Simulation summary

When the yttrium self-interstitial in Y₃Au₃Bi₄ (#220) (under the most favorable growth conditions for the defect) is calculated with r²SCAN+rVV10 with HSE06 band edges (remark: further charges may be stable), the formation energy E_f of the defect with charge +3 for a Fermi level at the top of the valence band is 3.08 eV and the formation energy E_f of the defect with charge +2 for a Fermi level at the top of the valence band is 3.68 eV.